| Crystal | Symmetry | Case | Theory | Remark | Result | lab value |
|---|---|---|---|---|---|---|
| Ag₃NbSeTe₃ | R3m | - | DFT-PBEsol | - | density 6.026 g/cm³; mean distance to the nearest neighbour 2.598 Å; lattice constant a 8.672 Å; lattice constant c 11.15 Å; mean distance from the Ag site to its 6 nearest neighbours 2.828 Å | - |
| C7H7NO2Te4 | P21/c | - | r2SCAN+D3(BJ) | - | theoretical band gap 0.63 eV | - |
| C₄H₈N₂O₂Se | P1̄ | +3% axial strain along [010] at fixed cross-section | HSE06+D3 | - | theoretical band gap 3.47 eV | - |
| Ag₂CuPS₄ | Aem2 | - | DFT-r2SCAN | - | hole mass (harmonic mean over directions) 0.959 m_e; energy relative to the I-4 order 1.816 meV/atom | - |
| C₄H₆O₂ | Fdd2 | at 4 GPa | HSE06+D3 | - | lattice constant a 6.830 Å; lattice constant b 27.43 Å; lattice constant c 3.942 Å; density 1.549 g/cm³; mean distance to the nearest neighbour 1.079 Å; shortest distance from H to its first shell of neighbours 1.004 Å | - |
| InGa4N5 | Cm | at 1.5 GPa | DFT-PBEsol | - | mean electron mass 0.12 m_e | - |
| WCoNi2 | I4/mmm | - | DFT-HSE06 | doubtful: it includes the strain energy of another functional's geometry | energy of formation 0.26 eV/atom | - |
| NaLiZnTe₂ | P3m1 | +3% (0001) biaxial strain, out-of-plane dimension fixed | mTASK | - | mean electron mass 0.20 m_e | - |
| CsScS₂ | P6₃/mmc | - | DD-PBE0 | - | theoretical band gap 2.96 eV | - |
| PtCoGa | C2/m | - | DFT (LDA) | - | density of states within about 0.2 eV of the Fermi level 1.082 states/eV per atom; spin polarisation near the Fermi level -63.03 %; largest spin moment on one atom 1.244 μB | - |
| Cu3Au-type PdCu₃ | - | +2% axial strain along [001] at fixed cross-section | vdW-DF | - | theoretical band gap 0.00 eV | unstrained PdCu3 (Fm-3m): band gap = 0 eV (a metal, no gap) |
| iron diboride | P6/mmm | - | DFT-PBEsol | - | bulk modulus 311 GPa | - |
| Li2BaCrO4 | I-42m | - | OFR2 | - | net moment 0.25 μB/atom | - |
| Lu₂RuIr | Fm3̄m | - | MACE-MPA-0 (machine-learned potential) | - | volume 18.5 Å³/atom | - |
| Lu₃Rh₂Pt | P4/mmm | - | r2SCAN+SOC | - | volume 18.9 Å³/atom | - |
| In₄Si₃GeO₁₄ | R3̄m | - | DFT-r2SCAN | - | mean electron mass 0.28 m_e | - |
| Fe₇GaN₂ | P4/mmm | - | DFT-PBEsol | - | energy of formation -0.20 eV/atom | - |
| K₂TeO₂F₄ | I4/m | - | DD-r2SCANH | - | theoretical smallest direct gap 8.597 eV | - |
| Fe7Pd9 | I4/mmm | -0.5% biaxial strain in the (110) plane | DFT-PBEsol | not the ground state | volume 13.4 Å³/atom | - |
| Mg₂CdAs₂O₈ | P1̄ | - | DFT-PBEsol | - | energy of formation -1.82 eV/atom | - |
| Cs₃Ag₂I | P4/mmm | under uniaxial strain of +3% in the [100] direction | DFT-HSE06 | - | theoretical smallest direct gap 1.288 eV; energy relative to the unstrained cell 1.962 meV/atom; uniaxial stress, positive in tension 0.425 GPa | - |
| LaPtAl | C2/m | - | DFT-r2SCAN | - | volume 23.4 Å³/atom | - |
| Al₄BAs₅ | I4̄m2 | - | PET-OMAD-S (machine-learned potential) | - | energy of formation -0.23 eV/atom | - |
| Ti₄NiGaN₂ | P6̄m2 | under uniaxial strain of -1% in the [11̄00] direction | BLYP | - | density of states within about 0.2 eV of the Fermi level 0.743 states/eV per atom | - |